Q: What does transition-state theory on HSE06-D3(BJ)//r2SCAN+rVV10 with a ωB97M-V cluster correction give for the etch step (*N)2(*NH)Si(OH) + HF(g) → (*N)(*NH)SiF(OH) + *NH (HF breaking the Si-N back bond (to *N), with a neighbouring group of the surface as the proton's relay) on β-Si3N4(0001) with 6.0 OH and 6.0 NH per nm² (1.50 nm² cell) (remark: r2SCAN+rVV10 missed its lab check on barriers; the surface is metastable, as it has a lower form)?
A: The base-10 logarithm of the reaction rate in s⁻¹ per unoccupied site, starting from the gaseous reactant at 1 Torr and 25 °C is -16.1, the base-10 logarithm of the reaction rate in s⁻¹ per unoccupied site, starting from the gaseous reactant at 1 Torr and 250 °C is -8.2, the base-10 logarithm of the reaction rate in s⁻¹ per unoccupied site, starting from the gaseous reactant at 1 Torr and 600 °C is -3.9, the base-10 logarithm of the first-order rate constant in s⁻¹ for reaction of the adsorbed reactant at 25 °C is -13.8, the base-10 logarithm of the first-order rate constant in s⁻¹ for reaction of the adsorbed reactant at 250 °C is -2.5 and the base-10 logarithm of the first-order rate constant in s⁻¹ for reaction of the adsorbed reactant at 600 °C is 3.4.

Task: estimate the ωB97X-D3(BJ) result for gaseous MoCpH(CO) (name: carbonyl(cyclopentadienyl)hydridomolybdenum).
Answer: minimum center–ligand bond length r(Mo–C) 1.925 angstrom, longest center-to-ligand Mo–C distance 2.385 angstrom, central atom–ligand distance d(Mo–H) 1.682 angstrom, C–Mo–Cg angle (Cg = Cp ring centroid) 122 degrees, angle between the Mo–C and Mo–H bonds 78 degrees and ∠Cp–Mo–H 103 degrees

Q: What does optB88-vdW//r2SCAN+rVV10 give for the reaction HfCp(NMe2)3 → Hf(C5H5)(NMe2)2* + NMe2* (HfCp(NMe2)3 = (cyclopentadienyl)tris(dimethylamido)hafnium) at a full inhibitor layer of pyridine (bound by pyridine → C5H4N* + ½ H2; 4.7 per nm²), less one molecule per cell, on Cu (111), bare (1.48 nm² supercell) (remark: not checked against measurements; from a constrained structure, not a true saddle)?
A: The ΔE_TS (vs. separated reactants) is 1.93 eV, the activation energy from the adsorbed state is 3.05 eV and the change in transition-state energy due to the inhibitor (inhibited − uninhibited, most favorable site on each) is 2.33 eV.

Q: What does r²SCAN give for Ru on Sc's site in ScAl7N8 [Cm] (an ordered alloy) (remark: this charge state isn't settled)?
A: The nearest-neighbour Ru–N distance, charge state -1 is 2.05 angstrom and the off-center displacement of Ru (charge state -1) is 0.31 angstrom.

Task: estimate the PBEsol ΔSCF on r2SCAN+rVV10 geometries result for a Si atom (in SiH; bonded to H, and to 3 W of the surface; one of 2 alike) of reacted Si2H6 (split into 2 × SiH3 (on W)) on bare W(110) (coverage 0.88 per nm²) (remark: not checked against measurements; other products may be lower).
Answer: work-function-corrected Si 2p3/2 BE shift (adsorbate-free surface Φ added) relative to Si bonded to 3 H and Si in gas-phase Si2H6 -1.85 eV

Q: What does r²SCAN give for an O atom (neighbours Zn at 1.93 Å (which has 4 O), In at 2.07 Å (5 O), In at 2.11 Å (4 O); 3.02 Å from the defect) at an O vacancy (charge +1; the missing O was bonded to 2 In and 2 Zn; nearest metals In at 2.1 Å, Zn at 2.4 Å, In at 2.4 Å, Zn at 2.8 Å and Zn at 3.8 Å) in amorphous InGaZnO4 (a-InGaZnO4) (remark: a learned potential made the glass; it may ionize in a larger cell; this form is never the stable one in HSE06)?
A: The s-orbital spin population in the atom's PAW sphere is 0.008 electrons and the α minus β p-electron population in the atom's PAW sphere is 0.039 electrons.

Q: What does r²SCAN give for Al at the Σ3 (111)[1-10] symmetric tilt grain boundary in bcc Mo (substitutional at Mo site, 1.45 solute atoms/nm²)?
A: The minimum Al-Mo distance is 2.80 angstrom, the aluminum solute charge by Bader partitioning is 0.89 e and the dilation normal to the GB plane relative to the clean GB is 0.00 angstrom.

Task: estimate the PBE0-D3(BJ)//ωB97X-D3(BJ) result for the gas-phase dissociation In(vinyl) → In + C2H3 (remark: not checked against measurements).
Answer: bond dissociation energy (BDE) at 0 K 2.49 eV

Q: What does optB88-vdW//rev-vdW-DF2 give for the reaction cyclo[CH(CH(CH3)2)CH2CH2CH(CH3)CH2CH2]* → cyclo[C(CH(CH3)2)CH2CH2CH(CH3)CH2CH2]* + H* on Ru(10-11) (remark: the same calculation in rev-vdW-DF2 missed its lab check; a lower path, on which other bonds change too, may exist)?
A: The reaction barrier measured from the adsorbed reactant is 1.41 eV and the E_TS relative to the gas-phase reactant is 0.02 eV.

Task: estimate the scalar-relativistic r2SCAN result for a homonuclear pair of neutral titanium atoms in isolation (lowest-lying state found, rV(r)/(Z_1Z_2) in atomic units) (remark: not checked against measurements; r2SCAN's free Ti atom has a configuration that isn't the lowest in CCSD(T)).
Answer: ratio of the interatomic potential to the unscreened nuclear Coulomb repulsion at 0.8 Å 0.0192, ratio of the interatomic potential to the unscreened nuclear Coulomb repulsion at 0.9 Å 0.0135, ratio of the interatomic potential to the unscreened nuclear Coulomb repulsion at 1 Å 0.00915, ratio of the interatomic potential to the unscreened nuclear Coulomb repulsion at 1.1 Å 0.00607, ratio of the interatomic potential to the unscreened nuclear Coulomb repulsion at 1.2 Å 0.00386 and ratio of the interatomic potential to the unscreened nuclear Coulomb repulsion at 1.3 Å 0.00227

Task: estimate the PBEsol result for cerium-doped ZrO2 in the polar Pca2_1 phase, Ce on 6.25% of cation sites (Zr30Ce2O64 SQS (one configuration), (111) film strained biaxially by -1%, collective polarization reversal, o-t-o path) (remark: the same calculation in r2SCAN+rVV10 missed its lab check; real films switch at far lower fields).
Answer: intrinsic coercive field from max. dE/dP along the path, forward switching 7.6 MV/cm and intrinsic coercive field for backward switching, from the steepest slope of the energy path 8.0 MV/cm

Task: estimate the rev-vdW-DF2 result for the reaction Hf(NH2)* → Hf(NH)* + H* on Hf/N-terminated HfN(100) (remark: this method puts whole depositions too far uphill; the program warned about an electronic state).
Answer: reaction energy for separately adsorbed reactants and products -0.49 eV

Q: What does scalar-relativistic r2SCAN give for an isolated pair of neutral Ca and Os atoms (lowest electronic state found, spin-unrestricted)?
A: The ⟨S²⟩ at 0.7 Å is 0.00, the ⟨S²⟩ at 0.8 Å is 0.00, the ⟨S²⟩ at 0.9 Å is 0.00, the ⟨S²⟩ at 1 Å is 0.00, the ⟨S²⟩ at 1.1 Å is 0.00 and the ⟨S²⟩ at 1.2 Å is 0.00.

Task: estimate the HSE06 (relaxed in HSE06) result for substitutional F on the O site in amorphous In-Ga-O (In:Ga = 1:1) (at an O site originally bonded to Ga at 1.82 Å, In at 2.03 Å, Ga at 2.11 Å, Fermi level at the conduction band minimum, against ½F2 and ½O2) (remark: a learned potential made the glass; not checked against measurements; one site in one model; the ion has left its site, so it's more like an interstitial near a neutral vacancy; includes a lasting rearrangement of the glass).
Answer: E^f (q = -1) 0.14 eV

Q: What does ωB97X-D3(BJ) give for gaseous Ru(CO)(PF3)⁻ (doublet, anion of: carbonyl(trifluorophosphine)ruthenium)?
A: The Hirshfeld charge q(Ru) is -0.09 e, the Hirshfeld partial charge on the carbonyl (CO) ligand is -0.40 e, the net Hirshfeld charge of the PF3 fragment is -0.51 e, the spin population (Hirshfeld) of the ruthenium atom is 1.01, the sum of Hirshfeld spin populations on C and O of the carbonyl ligand is 0.01 and the Hirshfeld spin population on the trifluorophosphine ligand is -0.02.

Task: estimate the LDA result for a (001) superlattice of rock-salt SrO and BaO (3 and 1 cation planes in turn, stress-free, space group P4/mmm, pseudocubic axes a ≤ b) (remark: the same calculation in r2SCAN+rVV10 missed its lab check).
Answer: soft-mode frequency along the a axis 157 cm-1, soft-mode frequency (E ∥ b) 157 cm-1, polar soft-mode frequency ω_SM along c 27 cm-1, soft-mode share of the a-axis lattice permittivity 0.81, soft-mode dielectric strength normalised to the sum over all polar phonons (E ∥ b) 0.81 and soft-mode fraction of the ionic dielectric constant along c 0.99

Task: estimate the r2SCAN+rVV10 result for the etch step (*Si)2SiF2 + HF(g) → (*Si)SiF3 + *SiH (HF breaking the Si-Si back bond; once the site has reacted with 1 F2) on Si(100)-(2×1) passivated with one F per dimer atom (two per dimer) (1.18 nm² surface cell) (remark: not checked against measurements).
Answer: ΔE_ads before reaction (negative if bound) -0.37 eV and reaction energy with the separated reactants as the zero of energy -1.34 eV

Task: estimate the a mean-field microkinetic model on optB88-vdW//rev-vdW-DF2 (worse than guessing on published processes) result for thermal ALD of RuSi on Ru/Si-terminated CsCl-type RuSi(110) from Ru(C6H6)(chd), then SiH3N(CH3)2 (doses: 10 Pa for 2 s then 100 Pa for 10 s, with 5 s purges, chd: 1,3-cyclohexadiene) (remark: this model missed its lab check; growth from the precursor alone may be false; the model has no sink for the precursor's carbon, so any that stays limits growth; no growth of RuSi, with solid C favoured; that may be false, as this functional puts deposition too far uphill; not yet steady).
Answer: net Ru gain per ALD cycle at a substrate temperature of 300 °C 0.0069 atoms/nm², net Si gain per ALD cycle at a substrate temperature of 300 °C 0.010 atoms/nm², net Ru gain per ALD cycle at a substrate temperature of 400 °C 0.00 atoms/nm² and net Si gain per ALD cycle at a substrate temperature of 400 °C 0.00 atoms/nm²

Q: What does r2SCAN+rVV10//rev-vdW-DF2 give for the reaction Rh(hfac)(CO)2* + O* → Rh(CF3C(O)CC(CF3)O)(CO)2* + OH* on Rh(111) (hfac: hexafluoroacetylacetonate) (remark: the same calculation in rev-vdW-DF2 missed its lab check; the slab's lower magnetic state isn't used)?
A: The E_TS − E_IS, with the reactants adsorbed separately as the initial state is 2.07 eV.

Q: What does r2SCAN-D4//ωB97X-D3(BJ) give for cleavage of the SiHI–H bond in gas-phase SiH2I (remark: not checked against measurements)?
A: The bond dissociation energy (BDE) at 0 K is 2.72 eV.

Q: What does HISS give for an intact O2 molecule in the interstitial space of amorphous In–Ga–Zn oxide (In/Ga/Zn = 1/4/1) (cavity-adjacent position occupied in the 0 charge state by spin-triplet O2, with a 2.62 Å In–O bond and the second O uncoordinated by metal) (remark: a learned potential made the glass; not checked against measurements, and a related check on crystals missed; one site in one model; includes a lasting rearrangement of the glass)?
A: The effective Hubbard correlation energy U of the defect is 0.74 eV.

Q: What does harmonic transition-state theory on rev-vdW-DF2 give for the reaction IrCp(CO)2* → IrCp(CO)* + CO* on Al/Ir-terminated IrAl(110) (remark: this method missed its lab check on barriers)?
A: The log₁₀ of the forward rate constant k_f (s⁻¹) at 200 °C is 9.9, the log₁₀ of the forward rate constant k_f (s⁻¹) at 300 °C is 10.4, the log₁₀ of the forward rate constant k_f (s⁻¹) at 400 °C is 10.8, the log10 of the reverse rate coefficient in s⁻¹ per surface site at 300 °C, for unit coverages of the reacting species is 4.0 and the log10 of the reactive sticking coefficient at 300 °C is 0.0.

Q: What does r²SCAN give for an O atom (bonded to 1 In, 1 Ga and 1 Zn; 2.52 Å from the defect) at interstitial H (charge -1; as H on metal; nearest metals Zn at 1.6 Å, In at 2.3 Å, In at 2.6 Å, Ga at 3.4 Å and In at 3.6 Å) in amorphous In-Ga-Zn oxide (In:Ga:Zn = 2:2:1) (remark: such values missed their lab check; a learned potential made the glass; usually not the lowest form at this charge)?
A: The C_Q (e²qQ/h) of ¹⁷O is 6.37 MHz and the asymmetry parameter η of the electric field gradient tensor is 0.12.

Task: estimate the r²SCAN result for an O atom (bonded to 2 In and 2 Zn at 1.97 to 2.18 Å) in amorphous In-Ga-Zn-O (In:Ga:Zn = 4:2:3) (defect-free quenched configuration #6) (remark: such values missed their lab check; a learned potential made the glass).
Answer: C_Q (e²qQ/h) of ¹⁷O 2.31 MHz and asymmetry parameter η of the electric field gradient tensor 0.71

Task: estimate the r²SCAN result for interstitial Cr in 4H-SiC [P63mc] (in the lowest form on its migration path) (remark: not checked against measurements).
Answer: defect relaxation volume for q = 0 7.7 Å³

Q: What does PBEsol give for Hf0.5Zr0.5O2, polar orthorhombic phase (Pca21) ((111) film, in-plane biaxial strain +3%, a single quasi-random Hf16Zr16O64 configuration) (remark: not checked against measurements)?
A: The a is 5.314 angstrom, the b lattice parameter is 5.099 angstrom and the cell length c is 5.103 angstrom.

Q: What does optB88-vdW//rev-vdW-DF2 give for the reaction Al(CH3)2(Cp)* → Al(CH3)2* + (Cp)* on Al-terminated θ-CuAl2(001) (remark: this method puts whole depositions too far uphill)?
A: The reaction energy for separately adsorbed reactants and products is -0.25 eV.

Task: estimate the r2SCAN ΔSCF result for an In atom (neighbours O at 2.09, 2.10, 2.12, 2.18 and 2.21 Å; nearest metal Zn at 3.20 Å; 3.52 Å from the defect) at an O vacancy (charge +2; the missing O was bonded to 1 In, 1 Ga and 2 Zn; nearest metals Zn at 2.4 Å, Zn at 2.4 Å, Ga at 2.6 Å, Zn at 3.3 Å and Ga at 3.4 Å) in amorphous In-Ga-Zn-O (In:Ga:Zn = 1:1:2) (remark: not checked against measurements; a learned potential made the glass; includes a lasting rearrangement of the glass; without the cell's charged background, about 0.2 eV higher per unit of positive charge).
Answer: In 3d chemical shift in binding energy, referenced to the average of all In sites in the defect-free film -0.47 eV

Task: estimate the r2SCAN-D4//ωB97X-D3(BJ) result for the gas-phase DEA reaction NiCl2(PH3) + e⁻ → NiCl(PH3)⁻ + Cl (remark: not checked against measurements; the double hybrid and the other functionals disagree).
Answer: thermochemical threshold at 0 K 1.58 eV

Task: estimate the r2SCAN+rVV10//rev-vdW-DF2 result for TaI5(a) + Si(a) → TaI4(a) + SiI(a) on TaSi2(10-12) (Si-terminated) (remark: the same calculation in rev-vdW-DF2 missed its lab check; a lower path, on which other bonds change too, may exist; the barrier may be far too high, as the path may not begin at the reactant's lowest pose).
Answer: E_TS − E_IS, with the reactants adsorbed separately as the initial state 0.94 eV

Task: estimate the RPBE//r2SCAN+rVV10 result for the etch step *AlBr + *Br → AlBr2(g) (the Al is an adatom, and takes Br from the terrace) on RuAl(110) with 4.0 Br per nm² on its terrace (1.00 nm² cell) (remark: not checked against measurements; its electronic state is in doubt; other bonds change too; r2SCAN+rVV10's magnetism here may be an artefact; the saddle may be that of another motion).
Answer: reaction barrier 0.93 eV and activation energy of the reverse reaction, measured from the adsorbed products 0.97 eV

Q: What does RPBE//r2SCAN+rVV10 give for the reaction B-O-H* + HfCl4 → B-O-HfCl3* + HCl (next cycle's ligand exchange; following O-H* + BCl3 → O-BCl2* + HCl and then O-BCl2* + H2O → O-BCl(OH)* + HCl and then O-BCl(OH)* + H2O → O-B(OH)2* + HCl; the grafted B is bonded to one O of the surface) on α-cristobalite SiO2(101) with 4.9 single silanols per nm² (1.63 nm² cell) (remark: r2SCAN+rVV10 missed its lab check on barriers)?
A: The activation barrier relative to the adsorbed state is 0.68 eV, the relative energy of the transition state (zero = separated reactants) is 0.82 eV, the reverse reaction barrier relative to the adsorbed product state is 0.31 eV and the energetic span δE, max(E_j − E_i) with state j after state i, desorption included is 0.82 eV.